First-principles data

| crystal | space group | case | functional | remark | result | experimental value |
|---|---|---|---|---|---|---|
| orthorhombic Si2GeO6 | C222 | - | r²SCAN | - | volume 15 Å³/atom | - |
| hexagonal WReS2Se2 | P-6m2 | ε_biax = +0.8% in the (11-20) plane | PBE+D3(BJ) | - | volume 18 Å³/atom | - |
| GeSiCSn | Pmm2 | - | TPSS | - | density of states within about 0.2 eV of the Fermi level 0.277 states/eV per atom; mean Fermi velocity 8.338 10⁵ m/s | - |
| YScAlN3 | P3m1 | +1.6% uniaxial strain along [1-100], other dimensions held | GGA-PBE | - | hole mass (harmonic mean over directions) 0.431 m_e; energy relative to the unstrained cell 2.942 meV/atom; uniaxial stress, positive in tension 5.301 GPa | - |
| monoclinic TiZrVSi6 | P2 | - | r²SCAN | - | mean distance from the Zr site to its 10 nearest neighbours 2.721 Å | - |
| Sc2YAl3N6 | C2/m | - | LAK | doubtful: it includes the strain energy of another functional's geometry | formation energy -1.4 eV/atom | - |
| monoclinic ordered Ga0.5In0.5N | Cm | - | GFN1-xTB (tight binding) | - | volume 15 Å³/atom | - |
| BaPtBi | P213 | - | PET-OMat-S (machine-learned potential) | - | volume 33 Å³/atom | - |
| monoclinic AuBiCl4 | C2/m | - | PBE+D3(BJ) | - | mean electron effective mass 0.71 m_e | - |
| cubic Te | Pm-3m | ε_biax = +0.75% in the (110) plane | GGA-PBEsol | - | density 6.731 g/cm³; mean distance to the nearest neighbour 3.149 Å; shortest distance from Te to its first shell of neighbours 3.149 Å; longest distance from Te to its first shell of neighbours 3.175 Å; strain normal to the (110) plane -0.897 % | unstrained Te (rhombic (as listed), metallic): density = 6.25 g/cm³ |
| tetragonal EuNi2As2 | I4/mmm | - | PW91 | - | largest spin moment on one atom 6.626 μB | - |
| In2AlSb3 | I-4m2 | - | PET-OMAD-S (machine-learned potential) | - | formation energy -0.1 eV/atom | - |
| trigonal ordered Ge1.5Si1.5N4 | P31c | ε_biax = +2% in the (0001) plane | MACE-MPA-0 (machine-learned potential) | - | energy relative to the unstrained cell 10.54 meV/atom; mean in-plane stress, positive in tension 7.116 GPa | - |
| CaMn2Si4O12 | C2 | - | GGA-PBEsol | - | net magnetic moment 0.4 μB/atom | - |
| monoclinic ordered Ta0.5Nb0.5MoS4 | Pm | ε_[010] = -3.6%, uniaxial | rVV10 | - | density of states within about 0.4 eV of the Fermi level 0.523 states/eV per atom; energy relative to the unstrained cell 15.36 meV/atom; uniaxial stress, positive in tension -7.283 GPa | - |
| Bi3GaSe3Te3 | - | freestanding sheet, constrained to the Bi3SbSe3Te3 lattice | WC | - | ionization energy 5.5 eV | - |